ferberite (FeWO4) [P2/c], +1% uniaxial strain along [001] by PET-OMat-S (machine-learned potential) => strain energy 0.662 meV/atom, uniaxial tensile stress (negative in compression) 1.774 GPa
zinc telluride [#181], +2.25% (0001) biaxial strain, out-of-plane dimension fixed by bond-order (force field) (remark: doubtful: it relaxed to a cell whose proportions differ from the given one's by over 8%) => strain energy 9.707 meV/atom, mean in-plane stress σ∥ (positive = tensile) 2.647 GPa
NbTaLi2O6 [#148], under biaxial strain of +1.6% in the (0001) plane by SevenNet-l3i5 (machine-learned potential) => strain energy 3.883 meV/atom, mean in-plane stress σ∥ (positive = tensile) 3.458 GPa
LuCsC2O6 [#15], +2% [100] uniaxial strain by r2SCAN meta-GGA => strain energy 0.473 meV/atom, uniaxial tensile stress (negative in compression) 0.659 GPa
W6Ta [#69], +2% (010) biaxial strain, out-of-plane dimension fixed by SevenNet-l3i5 (machine-learned potential) => strain energy 24.70 meV/atom, mean in-plane stress σ∥ (positive = tensile) 11.45 GPa
Mg4CuSe5 [I4/mmm], +1.5% biaxial strain in the (001) plane by PET-OMat-S (machine-learned potential) => strain energy 3.510 meV/atom, mean in-plane stress σ∥ (positive = tensile) 1.796 GPa
Sn5CdO6 [#8], -0.75% [100] uniaxial strain by DFT-LDA => strain energy 0.266 meV/atom, uniaxial tensile stress (negative in compression) -0.704 GPa
Ga2InAs2Sb [#44], under biaxial strain of +2% in the (001) plane by r2SCAN meta-GGA => strain energy 5.967 meV/atom, mean in-plane stress σ∥ (positive = tensile) 1.756 GPa
GaIn5N6 [#156], +1% [0001] uniaxial strain, lateral dimensions fixed by GGA-PBE => strain energy 0.979 meV/atom, uniaxial tensile stress (negative in compression) 2.272 GPa
Sc4InAl3N8 [C2/m], +1% uniaxial strain along [100] by PET-OMat-S (machine-learned potential) => strain energy 0.796 meV/atom, uniaxial tensile stress (negative in compression) 2.356 GPa
AlGaInP3 [#44], under biaxial strain of -1% in the (001) plane by MACE-MPA-0 (machine-learned potential) => strain energy 1.582 meV/atom, mean in-plane stress σ∥ (positive = tensile) -1.120 GPa
ordered WSe1.25S0.75 [#8], under biaxial strain of -1.2% in the (100) plane by GFN1-xTB (tight binding) => strain energy 3.653 meV/atom, mean in-plane stress σ∥ (positive = tensile) -2.731 GPa
CsHgBr3 [Pm-3m], -1% uniaxial strain along [111] by PET-MAD-S 1.6 (machine-learned potential) => strain energy 0.336 meV/atom, uniaxial tensile stress (negative in compression) -0.299 GPa
Bi3Se4 [#166], -0.8% [1-100] uniaxial strain by DFT-LDA (remark: doubtful) => strain energy -0.085 meV/atom
titanium dioxide [#154], under biaxial strain of -0.8% in the (0001) plane by Buckingham (force field) => strain energy 0.300 meV/atom, mean in-plane stress σ∥ (positive = tensile) -0.288 GPa
Ga2InP3 [#156], -3.6% (11-20) biaxial strain, out-of-plane dimension fixed by PET-OMAD-S (machine-learned potential) => strain energy 33.53 meV/atom, mean in-plane stress σ∥ (positive = tensile) -7.354 GPa